| Crystal | System | Functional | Remark | Result |
|---|---|---|---|---|
| near-interfacial V_O in an amorphous Al2O3/In3GaZn2O8 bilayer, both layers amorphous | 3.9 Å deep in the a-In3GaZn2O8 layer measured from interface 1, bonded to 1 Ga, 2 In and 1 Zn | HSE06 | one site in one model; a metastable level; the glass itself may hold the carrier; not converged with the cell's size; a charge may be bound only by the small cell; this method missed its lab check | trap energy E_T − E_V for the +1/0 transition, with respect to the a-In3GaZn2O8 valence band 2.14 eV; E_C − E_t (+1/0, a-In3GaZn2O8) 0.12 eV; trap energy E_T − E_V for the +1/0 transition, with respect to the a-Al2O3 valence band 2.00 eV; E_C − E_t (+1/0, a-Al2O3) 3.44 eV |
| interstitial O near the interface of amorphous HfO2 on amorphous In3GaZn2O8 | 1.8 Å into the amorphous In3GaZn2O8 from interface 1, bonded to 1 Hf + 1 O at charge +2, bonded to 1 Hf + 2 Zn at charge -2 | HISS | one site in one model; a metastable level in HSE06; the glass itself may hold the carrier; its depth differs with its charge; the same calculation in HSE06 missed its lab check | trap energy E_T − E_V for the +2/+1 transition, with respect to the a-In3GaZn2O8 valence band 0.86 eV; trap energy E_T − E_V for the +1/0 transition, with respect to the a-In3GaZn2O8 valence band 0.86 eV; trap energy E_T − E_V for the 0/-1 transition, with respect to the a-In3GaZn2O8 valence band 2.56 eV |